Calculations on an In₁₄AlSb₃As₁₂(120) slab [I-4, #82] with DFT-r2SCAN yield an ionization potential (IP) of 5.04 eV.

Calculations on a BaCaCuGaO₃S(001) slab [P4/nmm, #129] with r²SCAN+rVV10 yield an ionisation potential from a semi-local functional of 1.70 eV and an electron affinity Eea calculated with a semilocal XC functional of 0.13 eV.

With DFT-r2SCAN, we obtain for Sc₈NiRuPd₅Hg [P4/nmm, #129] an average volume per atom of 17.9 Å³/atom.

Calculations on CsZnScS₃ [Cmcm, #63] with DFT-HSE06 yield a calculated energy gap of 3.18 eV.

Calculations on Sr₇Bi₂S₁₀ [C2, #5] with r²SCAN+rVV10 yield a shear modulus of elasticity of 26 GPa and an elastic modulus of 66 GPa.

With DFT-r2SCAN, we obtain for Ti₉Pt₂C₈ [R-3m, #166] a density ρ of 7.23 g/cc, a ΔE vs. competing phases of 42 meV per atom, a cohesive energy (E_coh) of 6.96 eV atom⁻¹ and a D(EF) of 0.41 per eV per atom.

Calculations on a TlCaPb₂SnV₃O₁₂(001) slab [P-1, #2] with DFT-r2SCAN yield an ionization potential (IP) of 6.21 eV.

With DFT-HSE06, we obtain for CoAlGe₂Te₆ [R3, #146] a calculated direct band gap of 1.61 eV.

Calculations on the neutral point defect v_Se in Li₇BiSe₂ [Ibam, #72] (at the Se-rich extreme) with DFT-r2SCAN yield a defect formation energy of 4.81 eV.

With DFT-HSE06, we obtain for zinc tungstate (ZnWO₄) [P2/c, #13] a calculated energy gap of 4.40 eV.

With r²SCAN+rVV10, we obtain for Y₂AlO₄I [Pbcm, #57] a K0 of 124 GPa.

With DFT-r2SCAN, we obtain for Hf₆C₅O [C2/m, #12] a formation energy per atom of -1.42 eV atom⁻¹.